Simulation summary

Task: estimate the DFT (PBEsol) result for BaSr5ZrO8 (Immm, no. 71).
Answer: Debye temperature ΘD from the average sound velocity 420.9 K

Q: What does SevenNet-0 (machine-learned potential) give for Zr5NbFe3Zn3 (Cmm2, no. 35)?
A: The Debye temperature ΘD from the average sound velocity is 235.0 K.

Task: estimate the DFT (PBEsol) result for ScMo5 (Cmmm).
Answer: Debye temperature ΘD from the average sound velocity 434.8 K

Task: estimate the PET-OMat-S (machine-learned potential) result for CoMg3Zn5 (P-62m).
Answer: Debye temperature ΘD from the average sound velocity 320.4 K

Q: What does SevenNet-l3i5 (machine-learned potential) give for Sc3AgRh2Ge3 (Amm2, no. 38)?
A: The Debye temperature ΘD from the average sound velocity is 304.4 K.

Task: estimate the DFT (PBEsol) result for Cu4Al3 (R3).
Answer: Debye temperature ΘD from the average sound velocity 398.9 K

Q: What does SevenNet-0 (machine-learned potential) give for La4CoSb2 (Cmmm, no. 65) (remark: doubtful: it relaxed to a cell whose proportions differ from the given one's by over 8%)?
A: The Debye temperature ΘD from the average sound velocity is 147.6 K.

Task: estimate the r2SCAN meta-GGA result for CaCuO2 (Cmmm, no. 65).
Answer: Debye temperature ΘD from the average sound velocity 570.8 K

Task: estimate the DFT (PBEsol) result for LaPdAuIn (R3m, no. 160).
Answer: Debye temperature ΘD from the average sound velocity 193.8 K

Task: estimate the DFT (PBEsol) result for Mg2YIn3 (Cmmm, no. 65).
Answer: Debye temperature ΘD from the average sound velocity 285.1 K

Task: estimate the SevenNet-0 (machine-learned potential) result for Mg6Y6PdPtAg2Al2 (P-6, no. 174).
Answer: Debye temperature ΘD from the average sound velocity 197.1 K

Task: estimate the DFT (PBEsol) result for La2PtCuGe4 (Amm2).
Answer: Debye temperature ΘD from the average sound velocity 293.3 K

Task: estimate the DFT (PBEsol) result for Ba6PdAg5 (Cmmm).
Answer: Debye temperature ΘD from the average sound velocity 150.6 K

Task: estimate the PET-MAD-S 1.6 (machine-learned potential) result for La4H3F9 (Cm, no. 8).
Answer: Debye temperature ΘD from the average sound velocity 367.9 K

Task: estimate the r2SCAN meta-GGA result for KRb3CdP2 (R3m).
Answer: Debye temperature ΘD from the average sound velocity 157.8 K

Task: estimate the DFT (PBEsol) result for Nb3MoCN2 (Immm, no. 71).
Answer: Debye temperature ΘD from the average sound velocity 659.9 K